Simulation summary

When aqueous [TeOF5(OH)]²⁻ (pentagonal bipyramidal, singlet) is calculated with B3LYP-D4/C-PCM with 12 explicit outer waters, the average first-shell Te–F distance is 2.048 Å, the mean Te–O(oxido) bond length is 1.840 Å, the Te–O(H) bond length (avg.) is 1.912 Å, the number of hydrogen bonds donated to outer-sphere water molecules is 1 and the no. of H-bonds accepted from outer H₂O is 8. When the aqueous [TeF5(H2O)]⁻ ion (octahedral, singlet) is calculated with B3LYP-D4/C-PCM with 12 explicit outer waters, the average first-shell Te–F distance is 2.045 Å, the mean Te–O(aqua) distance is 2.796 Å, the number of hydrogen bonds donated to outer-sphere water molecules is 2 and the no. of H-bonds accepted from outer H₂O is 6.